Q: What does r²SCAN+rVV10 give for a single Co adatom on the Mo(110) surface alloy with 25 at.% Ti in the outermost layer (remark: this method missed its lab check on metal adatoms; functionals disagree on its spin; the added element's arrangement is assumed)?
A: The adatom adsorption energy, E_ads = E(slab+atom) − E(slab) − E(atom) is -4.307 eV.

Task: estimate the PBEsol result for a lone Na ad-atom on Cu(111) (remark: the same calculation in r2SCAN+rVV10 missed its lab check on metal adatoms).
Answer: adatom adsorption energy, E_ads = E(slab+atom) − E(slab) − E(atom) -2.207 eV

Q: What does rev-vdW-DF2 give for a single Ta adatom on clean Ge(100)-p(2×2) with buckled dimers (remark: the same calculation in r2SCAN+rVV10 missed its lab check on metal adatoms; it lies within the top layers, so is no ordinary adatom)?
A: The adatom adsorption energy, E_ads = E(slab+atom) − E(slab) − E(atom) is -6.523 eV.

Q: What does r²SCAN+rVV10 give for a single Co adatom on 3% biaxially tensile-strained Ir(111) (remark: this method missed its lab check on metal adatoms; the program warned about an electronic state)?
A: The adatom adsorption energy, E_ads = E(slab+atom) − E(slab) − E(atom) is -4.328 eV.

Task: estimate the HSE06+D3(BJ)//r²SCAN+rVV10 result for a single nitrogen adatom supported on monolayer ZrS2 in the 1T phase (remark: not checked against measurements; the adatom is metastable, as it's lower once it enters or rearranges the surface).
Answer: adatom adsorption energy, E_ads = E(slab+atom) − E(slab) − E(atom) -1.839 eV

Q: What does PBEsol give for the Y monomer on monolayer WS2 (remark: the same calculation in r2SCAN+rVV10 missed its lab check on metal adatoms)?
A: The adatom adsorption energy, E_ads = E(slab+atom) − E(slab) − E(atom) is -2.154 eV.

Q: What does r²SCAN+rVV10 give for a lone Sb ad-atom on Ag(100) (remark: not checked against measurements)?
A: The adatom adsorption energy, E_ads = E(slab+atom) − E(slab) − E(atom) is -3.211 eV.

Task: estimate the RPBE result for a lone Ir ad-atom on Al(110) (remark: the same calculation in r2SCAN+rVV10 missed its lab check on metal adatoms; the adatom is metastable, as it's lower once it enters or rearranges the surface).
Answer: adatom adsorption energy, E_ads = E(slab+atom) − E(slab) − E(atom) -7.681 eV

Task: estimate the rev-vdW-DF2 result for a single Ti adatom on bare α-Al2O3(0001) (remark: the same calculation in r2SCAN+rVV10 missed its lab check on metal adatoms).
Answer: adatom adsorption energy, E_ads = E(slab+atom) − E(slab) − E(atom) -3.485 eV

Q: What does HSE06+D3(BJ)//r²SCAN+rVV10 give for an isolated Re adatom on siloxane-terminated α-quartz SiO2(0001) (remark: the same calculation in r2SCAN+rVV10 missed its lab check on metal adatoms; the adatom is metastable, as it's lower once it enters or rearranges the surface)?
A: The adatom adsorption energy, E_ads = E(slab+atom) − E(slab) − E(atom) is -0.350 eV.

Task: estimate the rev-vdW-DF2 result for an adsorbed Mg monomer on Ru(0001) with a complete H adlayer occupying the threefold fcc sites (remark: the same calculation in r2SCAN+rVV10 missed its lab check on metal adatoms).
Answer: adatom adsorption energy, E_ads = E(slab+atom) − E(slab) − E(atom) -1.291 eV

Task: estimate the HSE06+D3(BJ)//r²SCAN+rVV10 result for an isolated In adatom on Cl-terminated Si(100)-(2×1) (one Cl per dimer atom) (remark: the same calculation in r2SCAN+rVV10 missed its lab check on metal adatoms; may depend on the cell and k-mesh).
Answer: adatom adsorption energy, E_ads = E(slab+atom) − E(slab) − E(atom) -1.805 eV

Q: What does r²SCAN+rVV10 give for a lone Si ad-atom on Pd(111) (remark: not checked against measurements; the slab's magnetism may be an artefact)?
A: The adatom adsorption energy, E_ads = E(slab+atom) − E(slab) − E(atom) is -6.170 eV.

Task: estimate the rev-vdW-DF2 result for Os/RuAl(110) (single adatom, bare surface) (remark: the same calculation in r2SCAN+rVV10 missed its lab check on metal adatoms).
Answer: adatom adsorption energy, E_ads = E(slab+atom) − E(slab) − E(atom) -6.486 eV

Q: What does PBEsol give for a single Co adatom on 1.5% biaxially tensile-strained Rh(111) (remark: the same calculation in r2SCAN+rVV10 missed its lab check on metal adatoms)?
A: The adatom adsorption energy, E_ads = E(slab+atom) − E(slab) − E(atom) is -4.494 eV.

Task: estimate the PBEsol result for a single B adatom on Pt(111) (remark: not checked against measurements).
Answer: adatom adsorption energy, E_ads = E(slab+atom) − E(slab) − E(atom) -7.102 eV

Q: What does HSE06+D3(BJ)//r²SCAN+rVV10 give for a single vanadium adatom supported on monolayer SnS2 in the 1T phase (remark: the same calculation in r2SCAN+rVV10 missed its lab check on metal adatoms; the program warned about an electronic state; may depend on the cell and k-mesh)?
A: The adatom adsorption energy, E_ads = E(slab+atom) − E(slab) − E(atom) is -4.157 eV.

Task: estimate the PBEsol result for a single Cl adatom on monolayer h-BN (remark: not checked against measurements).
Answer: adatom adsorption energy, E_ads = E(slab+atom) − E(slab) − E(atom) -0.672 eV